Calculated properties

Ge substituting for Al at the Σ3 (111)[1-10] symmetric tilt grain boundary in RuAl with the CsCl structure, solute coverage of one atom per 0.62 nm² | r2SCAN (remark: not checked against measurements; the fracture surfaces are metastable) | Δ(2γ_int) per solute atom in the Rice-Wang model, solute in the as-cleaved position (negative = embrittling) -0.58 eV | change in work of separation per unit area (solute left in its as-cleaved position) -0.15 J/m² | ΔE_seg,surf vs substitutional site in bulk RuAl, as-cleaved solute position, negative if bound -0.59 eV